{"formula": "tetragonal YZnIn5", "sg": "P4/mmm", "xc": "HSE06", "formation energy [eV atom⁻¹]": -0.2}
{"formula": "monoclinic InSbS3", "sg": "C2/m", "xc": "r2SCAN+rVV10", "orientationally averaged effective hole mass (harmonic average) [m₀]": 0.776}
{"formula": "Ca4Mn4Sn3Ge", "sg": "I4mm", "xc": "MACE-MPA-0 (machine-learned potential)", "remark": "not the ground state", "B0 [GPa]": 40}
{"formula": "tetragonal NbMo2", "sg": "P4/mmm", "xc": "rMS-RPBEl", "remark": "doubtful", "density of electronic states g(E) within roughly 0.2 eV on either side of the Fermi level [states/eV per atom]": 0.492}